r2SCAN ΔSCF on r2SCAN+rVV10 geometries run on clean AlN(10-10), surface Al atom (bonded to 3 N, and to C of the adsorbate; 0.2 Å above the adsorbate-free surface's top heavy atom) beside reacted AlMe2Cl (split into CH3AlCl (on Al and N) and CH3 (on Al)), adsorbate coverage of 1.08 per nm² (remark: its lab check passed, but had no case like this; its calibration, in a metal, may not carry over; other products may be lower) finished: EB(Al 2p3/2) (adsorbate-free surface E_vac = 0, calibrated to one experimental line) = 77.59 eV
HSE06 ΔSCF on r2SCAN+rVV10 geometries run on hydroxylated α-Al2O3(0001) termination with 15.3 μ-OH/nm², surface Al atom (bonded to 5 O, and to F of the adsorbate; 0.9 Å below the adsorbate-free surface's top heavy atom) beside reacted PF5 (split into F4HOP (with OH from the slab, with no bond to the surface) and F (on Al)), adsorbate coverage of 0.73 per nm² (remark: its lab check passed, but had no case like this; its calibration, in a metal, may not carry over; other products may be lower) finished: EB(Al 2p3/2) (adsorbate-free surface E_vac = 0, calibrated to one experimental line) = 77.57 eV
r2SCAN ΔSCF on r2SCAN+rVV10 geometries run on clean NiAl(110), surface Al atom (bonded to 6 Ni and 2 Al, and to N of the adsorbate; 0.3 Å above the adsorbate-free surface's top heavy atom; one of 2 alike) beside intact adsorbed Al(NMe2)3, adsorbate coverage of 1.08 per nm² (remark: its lab check passed, but had no case like this; its calibration, in a metal, may not carry over) finished: Al 2p3/2 core-electron binding energy (CEBE) from EF on a scale anchored to one measured line = 72.70 eV
RPBE ΔSCF on r2SCAN+rVV10 geometries run on clean RuAl(110), surface Al atom (bonded to 6 Ru and 4 Al; level with the surface's top heavy atom; one of 8 alike) (remark: its lab check passed, but had no case like this; its calibration, in a metal, may not carry over) finished: Al 2p3/2 core-electron binding energy (CEBE) from EF on a scale anchored to one measured line = 71.81 eV
RPBE ΔSCF on r2SCAN+rVV10 geometries run on bare Al(111) surface, surface Al atom (bonded to 9 Al, and to Mo of the adsorbate; level with the adsorbate-free surface's top heavy atom) beside the adsorbed product of the step MoOCl4 → MoOCl3* + Cl*, adsorbate coverage of 0.91 per nm² (remark: its lab check passed, but had no case like this; the product may have lower forms) finished: Al 2p3/2 core-electron binding energy (CEBE) from EF on a scale anchored to one measured line = 72.43 eV, Al 2p3/2 BE shift from the substrate signal = -0.21 eV